{"compound": "orthorhombic barium titanate", "system": "(010) slab, top layer half a plane of O, then BaTiO, from the bulk band edges", "method": "hybrid DFT (HSE06)", "electron affinity (EA) [eV]": 3.16, "experiment": "BaTiO3 (P4mm): electron affinity = 3.82 eV"}